crystal	case	theory	remark	result
Mo vacancy near the interface of h-BN on monolayer MoS2	3.1 Å into the monolayer MoS2 from interface 2, at a site bonded to 6 S	HSE06+D3(BJ)	one site in one model	total spin magnetization in charge state -2 0.00 μ_B; d(S–S), shortest across the vacancy in the -2 charge state 2.03 Å; highest Hirshfeld atomic spin density, on Mo, q = -2 0.21 μ_B
In substitutional at the W site of freestanding single-layer 2H-WS$_{2}$	-	HSE	the spin is unsure; may be a broken-symmetry spin state; such sites, shapes and spins missed their lab check	total spin magnetization for charge state +1 0.0 μ_B; total spin magnetization for charge state 0 1 μ_B; total spin magnetization for charge state -1 0.0 μ_B
an extra Mg atom in hydrogenated amorphous silicon, with 10% H	charge 0, mean over cells' lowest sites	r²SCAN	a learned potential made the glass	spin moment of the whole cell (N↑ − N↓) 0 μ_B
near-interface N dangling bond back-bonded to two Si and one Ga for Si$_{3}$N$_{4}$ on polar Al$_{0.25}$Ga$_{0.75}$N faces	1.1 Å into the amorphous Si3N4 from interface 1, the metal face, (0001), of Al0.25Ga0.75N against Si3N4	HSE	one site in one model	total spin magnetization in charge state +1 0.00 μ_B; d(N–N), shortest bond of the N atom, q = +1 1.524 Å; atomic charge of N in the intrinsic atomic orbital basis, charge state +1 -0.63 e
C vacancy near the SiO$_{2}$/4H-SiC(0001) and (000-1) interfaces	1.3 Å into the 4H-SiC from interface 1, the Si face, (0001), of 4H-SiC against SiO2, at a site bonded to 4 Si	HSE	one site in one model	total spin magnetization in charge state 0 0.00 μ_B; d(Si–Si), shortest across the vacancy in the 0 charge state 2.69 Å
Ga DB backed by three N atoms near the interface of Si$_{3}$N$_{4}$ with the polar faces of GaN	0.6 Å into the GaN from interface 1, the Ga face, (0001), of GaN against Si3N4	HSE	one site in one model	total spin magnetization in charge state +1 0.00 μ_B; minimum bond length at the Ga atom (Ga–N bond), charge state +1 1.879 Å; atomic charge of Ga in the intrinsic atomic orbital basis, charge state +1 0.92 e
a Si dangling bond (backed by two Si and one O) with P in place of the Si near the interface of Al2O3 on Si(001)	0.6 Å into the Si from interface 2, the lower (001) face of Si against Al2O3	HSE	one site in one model	total spin magnetization in charge state -2 0.00 μ_B; minimum bond length at the P atom (P–Si bond), charge state -2 2.212 Å; atomic charge of P in the intrinsic atomic orbital basis, charge state -2 -0.49 e
Ge substitutional at the Se site of freestanding single-layer 2H-WSe$_{2}$	-	HSE	such sites, shapes and spins missed their lab check	total spin magnetization for charge state -1 1 μ_B; nearest-neighbour Ge–W distance in charge state -1 2.53 Å; atomic charge of Ge by Bader partitioning, total charge -1 -0.07 e; total spin magnetization for charge state -2 0.0 μ_B; nearest-neighbour Ge–W distance in charge state -2 2.63 Å; atomic charge of Ge by Bader partitioning, total charge -2 -0.12 e